DFT results

crystal & symmetry & experiment & theory & remark & computed band gap [eV] \\
\hline
KLi$_2$CeSb$_2$ & P$\bar{3}$m1 & - & r2SCAN+rVV10 & - & 0.81 \\
K$_3$GaO$_3$ & C2/m & - & DFT-HSE06 & - & 4.33 \\
Rb2SiTeSe2 & C2/m & - & DFT-HSE06 & - & 2.38 \\
C$_{15}$H$_{13}$Cl$_2$NOS & P$\bar{1}$ & - & DFT-HSE06 & - & 2.35 \\
MoCr2Ir5 & Fmm2 & - & DFT-r2SCAN & - & 0.00 \\
Cr$_3$O$_8$ & C2/m & - & DFT-HSE06 & - & 2.05 \\
Ba$_2$FeWO$_6$ & Immm & - & DFT-HSE06 & - & 1.94 \\
C$_5$H$_9$N$_2$O$_8$Y & C222$_1$ & - & DFT-HSE06 & - & 6.38 \\
Sr2Ir2O7 & Fd-3m & - & DFT-HSE06 & - & 0.00 \\
Pr$_2$NdPmN$_4$ & P2/m & - & DFT-HSE06 & 4f levels left out & 0.56 \\
Hf$_4$MoS & C2/m & - & DFT-r2SCAN & - & 0.00 \\
HAsTeO$_5$ & P2$_1$/c & - & r2SCAN+rVV10 & - & 3.74 \\
CuFeCrO4 & P4122 & - & r2SCAN+U & - & 0.51 \\
Cs$_6$CaCl$_8$ & R$\bar{3}$ & - & DFT-HSE06 & - & 6.15 \\
Rb$_3$Ce$_2$ThTe$_6$ & C2/m & - & DFT-HSE06 & - & 0.00 \\
MgZnTi2O6 & R3 & - & DFT-r2SCAN & - & 3.69 \\
high-pressure orthorhombic iron tetraphosphide & - & FeP4 (monoclinic, P21/c): band gap = 0.32 eV (300 K, thermal gap, twice the resistivity activation energy, resistivity vs temperature) & DFT-HSE06 & - & 1.85 \\
Li$_3$Mn$_4$O$_8$ & C2/m & - & DFT-HSE06 & - & 2.64 \\
Pb2CeFeO6 & R3 & - & DFT-HSE06 & - & 0.92 \\
Ce$_2$PoO$_6$ & P$\bar{3}$m1 & - & DFT-HSE06 & - & 2.93 \\
C$_3$H$_7$N$_2$O$_4$PS & P2$_1$/c & - & r2SCAN+rVV10 & - & 3.90 \\
Li2Mg3MnO6 & C2/m & - & r2SCAN+U & - & 2.10 \\
Ba$_2$La$_2$Si$_4$O$_{13}$ & P$\bar{1}$ & - & DFT-HSE06 & - & 6.91 \\
Ti$_2$IrGa & F$\bar{4}$3m & - & DFT-r2SCAN & - & 0.00 \\
Cs$_2$P$_3$ & Fddd & - & DFT-HSE06 & - & 1.70 \\
CeU2O6 & Immm & - & DFT-HSE06 & - & 0.72 \\
Ba$_2$ScNbS$_6$ & R$\bar{3}$m & - & DFT-HSE06 & - & 0.61 \\
TlHgIrF$_6$ & P$\bar{3}$1c & - & DFT-r2SCAN & - & 1.27 \\
NaIn2UI6 & R3, rhombohedral & - & DFT-HSE06 & - & 2.85 \\
Sr$_2$IrP & P2$_1$/m & - & DFT-HSE06 & - & 0.00 \\
Na$_2$SrF$_4$ & I4$_1$/amd & - & DFT-HSE06 & - & 8.40 \\
RbLi2PuBr6 & R3, rhombohedral & - & DFT-HSE06 & - & 3.40 \\